DFT results

wurtzite SiGe, -0.8% biaxial strain parallel to (0001) | PET-OMat-S (machine-learned potential) | energy relative to the unstrained structure: 1.588 meV/atom | average in-plane stress (σ_xx + σ_yy)/2 (tensile > 0): -1.484 GPa
ScTaGa2As2 (F222), +1% biaxial strain parallel to (100) | SevenNet-l3i5 (machine-learned potential) | energy relative to the unstrained structure: 1.698 meV/atom | average in-plane stress (σ_xx + σ_yy)/2 (tensile > 0): 1.515 GPa
W2MoSi6 (C222), -0.5% uniaxial strain along [001] | PBEsol | energy relative to the unstrained structure: 0.398 meV/atom | axial stress under uniaxial loading (tensile positive): -1.861 GPa
α-vanadium(V) oxide (Pmmn), -3.6% biaxial strain parallel to (001), zero out-of-plane strain | PBEsol | energy relative to the unstrained structure: 37.77 meV/atom | average in-plane stress (σ_xx + σ_yy)/2 (tensile > 0): -13.51 GPa
dicopper antimonide (P4/nmm), uniaxial strain ∥ [110]: -1.5% | PET-OMAD-S (machine-learned potential) | energy relative to the unstrained structure: 0.973 meV/atom | axial stress under uniaxial loading (tensile positive): -1.357 GPa
Li5NCl2 (R-3m), uniaxial strain ∥ [1-100]: +0.75% | r2SCAN | energy relative to the unstrained structure: 0.188 meV/atom | axial stress under uniaxial loading (tensile positive): 0.587 GPa
BaSr2Nb3O9 (P4/mmm), +2.4% biaxial strain in the (110) plane | PBE (remark: doubtful) | energy relative to the unstrained structure: 13.58 meV/atom
SnSiGe2 (P-4m2), uniaxial strain ∥ [001]: +1.2% | GFN1-xTB (tight binding) | energy relative to the unstrained structure: 0.653 meV/atom | axial stress under uniaxial loading (tensile positive): 0.703 GPa